Task: estimate the spin-polarised G0W0 from HSE06 (with PBEsol+U's spin-orbit coupling added) result for spinel MnFe2O4 (Fd-3m) (start: HSE06).
Answer: HSE06+G0W0 band gap with spin-orbit coupling 2.36 eV, CBM spin splitting (G0W0+SOC, HSE06 starting point) 2.07 eV and energy of the lowest unoccupied d state above the CBM (G0W0 on HSE06, with SOC) 0.00 eV

Task: estimate the spin-polarised G0W0 from HSE06 (with r²SCAN+U's spin-orbit coupling added) result for hübnerite (manganese(II) tungstate) (start: HSE06).
Answer: HSE06+G0W0 band gap with spin-orbit coupling 3.94 eV, CBM spin splitting (G0W0+SOC, HSE06 starting point) 0.00 eV and energy of the lowest unoccupied d state above the CBM (G0W0 on HSE06, with SOC) 0.00 eV

Q: What does spin-polarised G0W0 from HSE06 (with PBEsol+U's spin-orbit coupling added) give for GaLa₂NiO₆ (P2₁/c, no. 14) (start: HSE06)?
A: The HSE06+G0W0 band gap with spin-orbit coupling is 1.92 eV, the CBM spin splitting (G0W0+SOC, HSE06 starting point) is 0.18 eV and the energy of the lowest unoccupied d state above the CBM (G0W0 on HSE06, with SOC) is 0.00 eV.